Simulation summary

[sX-LDA] Ga2InP2Sb (space group Cm), (0 1 0) face, 4.1 Å slab (remark: doubtful: it includes the strain energy of another functional's geometry): γ_surf = 0.6 J m⁻²